Simulation summary

Formula	Case	Theory	Remark	Result
a-HfO$_2$ with 6.7 OH/nm²	reaction O-H* + Ta(NtBu)(NEt2)3 → O-Ta(NtBu)(NEt2)2* + HNEt2 (first ligand exchange), 1.19 nm² cell	r2SCAN+rVV10	one patch of a glass that a learned potential made; other bonds change too	Ta-O internuclear distance across the new bond in the optimized product structure 1.89 Å
a-Ta$_2$O$_5$ with 4.7 OH/nm²	reaction O-Ta(NMe2)4* + H2O → O-Ta(NMe2)3(OH)* + HNMe2 (co-reactant's ligand exchange; following O-H* + Ta(NMe2)5 → O-Ta(NMe2)4* + HNMe2; the grafted Ta is bonded to one O and one OH of the surface), 1.27 nm² cell	r2SCAN+rVV10	one patch of a glass that a learned potential made	Ta-O internuclear distance across the new bond in the optimized product structure 2.02 Å; H-O internuclear distance across the new bond in the optimized product structure 1.00 Å